Computed values

1. In2O(PO4) (P-1, triclinic): r²SCAN+rVV10 crystal density 5.72 g/cm3, formation energy with respect to competing phases -22 meV per atom, cohesive energy E_c 5.04 eV/atom
2. YSc3O6 (Ia-3): DFT-r2SCAN crystal density 4.21 g/cm3, formation energy with respect to competing phases 33 meV per atom, cohesive energy E_c 7.15 eV/atom
3. CuPd5Se8 (C2/m, monoclinic): DFT-r2SCAN crystal density 7.45 g/cm3, formation energy with respect to competing phases 53 meV per atom, cohesive energy E_c 3.47 eV/atom, DOS at E_F 0.42 per eV per atom
4. ZnInAsSe (R3m, rhombohedral): DFT-r2SCAN crystal density 5.37 g/cm3, formation energy with respect to competing phases 48 meV per atom, cohesive energy E_c 2.88 eV/atom
5. AlTeI (Pnma, orthorhombic): r²SCAN+rVV10 crystal density 4.38 g/cm3, formation energy with respect to competing phases -35 meV per atom, cohesive energy E_c 3.22 eV/atom
6. BaSrSiS4 (Pnma): DFT-r2SCAN crystal density 3.61 g/cm3, formation energy with respect to competing phases 27 meV per atom, cohesive energy E_c 4.75 eV/atom
7. DyAgTe2 (P-42_1m, tetragonal): DFT-HSE06 crystal density 7.34 g/cm3, formation energy with respect to competing phases -6 meV per atom [observed: density 7.5 g/cm³ (tetragonal, AgGdTe2 type, X-ray)]
8. ZrGe (zirconium monogermanide) (Pnma, orthorhombic): DFT-r2SCAN crystal density 7.23 g/cm3, formation energy with respect to competing phases -27 meV per atom, cohesive energy E_c 5.65 eV/atom, DOS at E_F 0.17 per eV per atom
9. YNiP (P6_3/mmc, hexagonal): DFT-r2SCAN crystal density 5.87 g/cm3, formation energy with respect to competing phases -54 meV per atom, cohesive energy E_c 5.39 eV/atom, DOS at E_F 0.47 per eV per atom
10. Sr2ZnN2 (I4/mmm, tetragonal): r²SCAN+rVV10 crystal density 4.75 g/cm3, formation energy with respect to competing phases -144 meV per atom, cohesive energy E_c 3.79 eV/atom
11. MgHg2Se3 (Imm2): r²SCAN+rVV10 crystal density 6.56 g/cm3, formation energy with respect to competing phases 34 meV per atom, cohesive energy E_c 2.51 eV/atom
12. Nd3Pt4Zn4 (Immm): DFT-r2SCAN crystal density 11.26 g/cm3, formation energy with respect to competing phases -12 meV per atom, DOS at E_F 0.47 per eV per atom
13. perite (PbBiO2Cl): DFT-r2SCAN crystal density 8.12 g/cm3, formation energy with respect to competing phases -64 meV per atom, cohesive energy E_c 3.82 eV/atom [observed: density 8.16 g/cm³ (perite)]
14. ZrGeSb (P4/nmm, tetragonal): DFT-r2SCAN crystal density 7.46 g/cm3, formation energy with respect to competing phases 2 meV per atom, cohesive energy E_c 4.69 eV/atom, DOS at E_F 0.32 per eV per atom
15. HfCu (P4/nmm, tetragonal), non-spin-polarized: r²SCAN+rVV10 crystal density 12.19 g/cm3, cohesive energy E_c 5.56 eV/atom, DOS at E_F 0.538 per eV per atom
16. chalcopyrite cadmium germanium arsenide: DFT-r2SCAN crystal density 5.51 g/cm3, cohesive energy E_c 2.82 eV/atom [observed: density 5.6 g/cm³ (crystalline state)]